DFT results

* Mg5VRh6 (space group Cmmm), (010) surface, 6.5 Å film: N12 specific surface energy 1.62 J m⁻²